With DFT-r2SCAN, we obtain for the (110) surface of RhSb3 (space group Im-3) (3.3 Å film) a surface energy of 0.92 J/m². Calculations on the (11-20) surface plane of AlGaInAs₃ (space group #156) (film thickness 4.2 Å) with DFT-PBE yield an electron affinity of 3.64 eV. Calculations on a substitutional silicon impurity at the boron site in a sheet of boron antimonide (on 1 of 16 sublattice sites) with DFT-HSE06 yield an ionization potential of 5.08 eV. With DFT-PBE, we obtain for the (11-20) surface plane of Sn₂CGe (space group #156) (film thickness 5.9 Å) a surface energy of 0.31 J/m². Calculations on ordered GeSn₀.₅Si₁.₅N₄ (space group #8) with DFT-PBE yield a density of 5.527 g/cm³, a mean distance to the nearest neighbour of 1.891 Å, a lattice constant a of 9.996 Å, a lattice constant b of 5.779 Å, a lattice constant c of 5.835 Å and a β of the conventional cell of 124.9 °. Calculations on ordered Ga₀.₆₂₅Al₀.₃₇₅Se₀.₇₅S₀.₂₅ (space group #156) with PBE+D3(BJ) yield a lattice constant a of 3.711 Å and a lattice constant c of 31.84 Å. Calculations on the (010) surface of InGaPAs (space group Pm) (6.1 Å film) with DFT-PBEsol yield a mean distance to the nearest neighbour of 2.420 Å, a distance between the film's outermost nuclei of 4.815 Å and a shortest distance between two atoms of 2.330 Å. With AM05, we obtain for the (110) surface plane of ordered Hf₀.₅Ti₀.₅Si₂ (space group #22) (film thickness 8.5 Å) a density of states within about 0.2 eV of the Fermi level of 0.585 states/eV per atom. With DFT-PBEsol, we obtain for a substitutional phosphorus impurity at the sulfur site (site 3 of 7) in ordered MgS₀.₈₇₅Se₀.₁₂₅ (space group #156) (doped with 4.76% phosphorus) a lattice constant a of 4.031 Å, a lattice constant c of 26.25 Å, a mean distance from the doped site to its 4 nearest neighbours of 2.536 Å and a change in volume per atom of 0.520 %. With HSE06@PBE, we obtain for the (100) surface plane of beta-gallium oxide (film thickness 17.9 Å) a calculated band gap of 4.01 eV. In the lab, bulk Ga2O3 (β, C2/m) shows an optical gap of 4.7 eV (single crystal, (100) face, UV transmission). Calculations on NbPbO₃ (space group #221) with DFT-r2SCAN yield a density of states within about 0.4 eV of the Fermi level of 0.370 states/eV per atom. Calculations on the (10-10) surface plane of WZ indium arsenide (film thickness 11.3 Å) with DFT-PBE yield a mean distance to the nearest neighbour of 2.645 Å, a distance between the film's outermost nuclei of 9.447 Å and a shortest distance between two atoms of 2.588 Å. Calculations on Al₄B₄As₅PSb₂ (space group #1) with SevenNet-0 (machine-learned potential) yield a shear modulus (Hill average) of 30.83 GPa, a Young's modulus (Hill average) of 82.28 GPa, a highest zone-centre vibration of the computed cell of 609.3 cm⁻¹ and an energy of mixing from Al2B2As3Sb and Al2B2P3Sb in the Cm structure of 4.709 meV/atom. Calculations on an ultrathin sheet of Sn₃MgO₄ (space group #107) (2 layers thick) with DFT (LDA) (remark: doubtful) yield an electron affinity of 2.87 eV. With EAM (force field), we obtain for Ag₃Fe (space group #221) (remark: not the ground state) a bulk modulus of 132 GPa. Calculations on GaIn₂Sb₃ (space group #6) with DFT-r2SCAN yield a mean distance from Ga to its 4 nearest neighbours of 2.700 Å.